[LAK ΔSCF on r2SCAN geometries] amorphous ternary oxide containing indium and gallium in a mole ratio of 1 to 2, Ga atom (neighbours O at 1.89, 1.89, 1.91, 2.00 and 2.07 Å; nearest metal Ga at 3.08 Å; 2.56 Å from the defect) at interstitial H (charge +1; as a hydroxyl; nearest metals Ga at 2.3 Å, Ga at 2.5 Å, Ga at 2.6 Å, In at 2.8 Å and In at 2.9 Å) (remark: not checked against measurements; a learned potential made the glass; without the cell's charged background, about 0.2 eV higher per unit of positive charge): ΔEB(Ga 2p) with respect to the pristine-film Ga average = 0.25 eV
[LAK ΔSCF on r2SCAN geometries] underdense amorphous InGaZnO₄ of density 5.53 g/cm³, Ga atom (neighbours O at 1.83, 1.90 and 1.95 Å; H at 1.54 Å; nearest metal Ga at 2.71 Å; 1.54 Å from the defect) at interstitial H (charge -1; as H on metal; nearest metals Ga at 1.5 Å, Ga at 2.7 Å, Ga at 2.8 Å, Ga at 3.2 Å and Zn at 3.3 Å) (remark: not checked against measurements; a learned potential made the glass; usually not the lowest form at this charge; includes a lasting rearrangement of the glass; without the cell's charged background, about 0.2 eV higher per unit of positive charge): ΔEB(Ga 2p) with respect to the pristine-film Ga average = 0.14 eV
[HSE06 ΔSCF on r2SCAN geometries] amorphous Ga-Zn oxide (Ga:Zn = 5:1), Ga atom (with a share of the trapped electrons; neighbours O at 1.84, 1.89 and 2.04 Å; H at 2.20 Å; nearest metal Ga at 2.39 Å; 1.92 Å from the defect) at an O vacancy holding one H (charge -1; as H on metal; the missing O was bonded to 3 Ga; nearest metals Ga at 1.9 Å, Ga at 2.0 Å, Ga at 2.5 Å, Ga at 2.9 Å and Zn at 3.0 Å) (remark: not checked against measurements; a learned potential made the glass; metals trap two of the electrons; includes a lasting rearrangement of the glass; without the cell's charged background, about 0.2 eV higher per unit of positive charge): ΔEB(Ga 2p) with respect to the pristine-film Ga average = -0.94 eV
[r2SCAN ΔSCF] non-crystalline In–Ga–Zn oxide with [In]:[Ga]:[Zn] = 3:2:1, Ga atom (neighbours O at 1.82, 1.83, 1.85 and 1.92 Å; nearest metal Ga at 2.84 Å), defect-free, melt-quenched sample 7 (remark: not checked against measurements; a learned potential made the glass): ΔEB(Ga 2p) with respect to the pristine-film Ga average = 0.14 eV
[r2SCAN ΔSCF] amorphous Ga-Zn oxide (Ga:Zn = 1:1), Ga atom (neighbours O at 1.79, 1.83, 1.90 and 1.93 Å; nearest metal Ga at 2.91 Å), defect-free, quenched sample 4 (remark: not checked against measurements; a learned potential made the glass): ΔEB(Ga 2p) with respect to the pristine-film Ga average = -0.01 eV
[r2SCAN ΔSCF] amorphous Ga-Zn oxide (Ga:Zn = 2:1), Ga atom (neighbours O at 1.89, 1.90, 2.08 and 2.12 Å; H at 1.63 Å; nearest metal Ga at 2.96 Å; 1.63 Å from the defect) at an O vacancy holding one H (charge -1; as H on metal; the missing O was bonded to 2 Ga and 1 Zn; nearest metals Ga at 1.6 Å, Zn at 1.8 Å, Ga at 3.1 Å, Zn at 3.4 Å and Ga at 3.5 Å) (remark: not checked against measurements; a learned potential made the glass; metals trap two of the electrons; without the cell's charged background, about 0.2 eV higher per unit of positive charge): ΔEB(Ga 2p) with respect to the pristine-film Ga average = 0.18 eV
[HSE06 ΔSCF on r2SCAN geometries] amorphous In-Ga oxide (In:Ga = 1:5), Ga atom (with a share of the trapped electrons; neighbours O at 1.91, 1.92 and 1.96 Å; nearest metal Ga at 2.48 Å; 1.51 Å from the defect) at an O vacancy (charge 0; the missing O was bonded to 3 Ga; nearest metals Ga at 1.5 Å, Ga at 1.5 Å, Ga at 3.4 Å, Ga at 3.7 Å and Ga at 3.7 Å) (remark: not checked against measurements; a learned potential made the glass; includes a lasting rearrangement of the glass): ΔEB(Ga 2p) with respect to the pristine-film Ga average = -0.48 eV
[HSE06 ΔSCF on r2SCAN geometries] non-crystalline In–Ga–Zn oxide with [In]:[Ga]:[Zn] = 1:1:4, Ga atom (neighbours O at 1.83, 1.85 and 1.87 Å; H at 1.61 Å; nearest metal Zn at 3.02 Å; 1.61 Å from the defect) at an O vacancy holding one H (charge +1; as H on metal; the missing O was bonded to 2 Ga and 2 Zn; nearest metals Ga at 1.8 Å, Ga at 1.9 Å, Zn at 2.5 Å, Zn at 2.7 Å and Zn at 3.3 Å) (remark: not checked against measurements; a learned potential made the glass; includes a lasting rearrangement of the glass; without the cell's charged background, about 0.2 eV higher per unit of positive charge): ΔEB(Ga 2p) with respect to the pristine-film Ga average = 0.30 eV